DFT results

one F atom replacing one O atom in a-InGaZnO₄ at a reduced density of 4.75 g/cm³, at an O site originally bonded to Zn at 2.06 Å, In at 2.07 Å, In at 2.09 Å
functional: r2SCAN meta-GGA
remark: a learned potential made the glass; not checked against measurements; one site in one model
Fermi level, counted upwards from the conduction band minimum, at which the ion takes two electrons and parts into a neutral O vacancy and a distant ion (charge +1): -0.05 eV